DFT results

ZrS3 in P21/m
functional: PET-OMat-S+D3(BJ) (machine-learned potential)
atomic volume: 20 Å^3/atom

NbHf2TiO8 in Cmmm
functional: r2SCAN meta-GGA
atomic volume: 12 Å^3/atom